Calculated properties

Q: What does DFT-PBEsol give for Pb3ZnTe4 (R-3m)?
A: The theoretical E_gap is 0.00 eV.

Q: What does DFT (LDA) give for La2NiSnO6 (P4/mmm) (at 4.5 GPa)?
A: The magnetic moment per atom is 0.06 μ_B/atom.

Q: What does r2SCAN+rVV10 give for CrBiS₂ (C2/m) (remark: doubtful: it includes the strain energy of another functional's geometry)?
A: The formation energy per atom is -0.83 eV atom⁻¹.

Task: estimate the DFT-r2SCAN result for Rh₂₁B₆Sn₂ (Fm-3m).
Answer: density ρ 11.16 g/cc, nearest-neighbor distance averaged over all atoms 2.291 Å, lattice parameter a 11.36 Å and mean first-shell distance at the Rh site 2.339 Å

Q: What does N12-SX give for Sr₂FeTaO₆ (P4/mmm)?
A: The magnetic moment per atom is 0.50 μ_B/atom.

Task: estimate the DFT-PBEsol result for CaTlInPbCl₆ (R3).
Answer: formation energy per atom -1.43 eV atom⁻¹

Task: estimate the DFT-HSE06 result for Cs3NbO4 (Imm2) (+0.75% biaxial strain in the (001) plane).
Answer: V/N 27.2 A^3/atom

Q: What does DFT-PBEsol give for VCu₃ (Pm-3m)?
A: The lowest zone-centre optic mode frequency (negative when imaginary) is 165.8 1/cm.